Simulation summary

rev-vdW-DF2 gives NbMo2 (I4/mmm) a density of states within about 0.2 eV of the Fermi level of 0.518 states/eV per atom and a mean Fermi velocity of 7.475 10⁵ m/s.
GGA-PBE predicts that C15 Zn₂Zr (under uniaxial strain of -3% in the [001] direction, other dimensions fixed) has a density of states within about 0.2 eV of the Fermi level of 1.196 states/eV per atom.
WC gives Mo₂Ta₂CN (I4̄m2) a density of states within about 0.2 eV of the Fermi level of 0.451 states/eV per atom.
r²SCAN gives HfF₂ (I4/mmm) a density of states within about 0.2 eV of the Fermi level of 0.515 states/eV per atom and a mean Fermi velocity of 3.803 10⁵ m/s.